Calculated properties

the yttrium scandium indium nitride Y2ScInN4 (space group R3m, rhombohedral) was studied in DFT-PBE, where its ρ_calc equals 6.054 g/cc, its mean nearest-neighbor separation equals 2.359 angstrom and its mean separation ⟨d⟩ between indium and its 6 closest neighbors equals 2.382 angstrom. Within DFT-PBE, HfSi2N4 (space group R3m) (remark: doubtful: it includes the strain energy of another functional's geometry) is found to have a ΔE_f of -1.0 eV atom⁻¹. GaInSeTe (space group R3m, rhombohedral) was studied in PET-OMAD-S+D3(BJ) (machine-learned potential), where its bulk modulus B_0 equals 35 GPa. Within DFT-PBE, the molybdenum vanadium oxide MoV3O8 (space group Cm, monoclinic) is found to have a D(E) averaged from about 0.4 eV below to about 0.4 eV above E_F of 0.420 states/eV per atom, a spin polarization ratio near the Fermi energy of 67.97 % and a largest single-site spin moment (m_max) of 1.156 μ_B. The (100) surface of AgInSe2 (space group P4/nmm) (3.9 Å film) was studied in PBEsol+D3(BJ), where its work function Φ equals 4.2 eV. Within optB86b-vdW, a (010) film of NaO2 (about 8 Å thick, with C for the outermost O) is found to have a work function Φ of 3.3 eV. The (001) surface of θ-Al2O3 (space group C2/m) (10.9 Å film) was studied in hybrid DFT (HSE06), where its conduction band minimum below the vacuum level equals 3.3 eV. Experiment gives Al2O3 (phase not stated) an electron affinity of 1.92 eV. A sheet of InGaSe2 (space group P-3m1) (2 layers) was studied in HSE06@PBE (remark: doubtful), where its conduction band minimum below the vacuum level equals 4.4 eV. Within DFT-PBEsol, the (010) surface of SnO2 (space group Pbca) (9.7 Å film) is found to have a mean nearest-neighbor separation of 2.009 angstrom, a distance between the top and bottom atomic planes of the slab of 9.375 angstrom and a minimum interatomic distance of 1.969 angstrom. Within hybrid DFT (HSE06), a neutral Te(Zn) center (site 2 of 5) in Zn5CdSe5Te (space group Cm, monoclinic) (36-atom cell) is found to have a calculated widest DOS gap near the Fermi level E_F of 1.210 eV and a calculated energy gap between occupied and unoccupied states of 1.210 eV. B2 nickel monoaluminide (110) (space group Pm-3m, cubic) (14.2 Å film) was studied in DFT-PBEsol, where its E_surf equals 1.8 J/m2. Within r²SCAN+SOC, intermetallic MoAg (010) (space group P2_1/m, monoclinic) (6.1 Å film) (remark: doubtful: it includes the strain energy of another functional's geometry) is found to have an E_surf of 2.0 J/m2.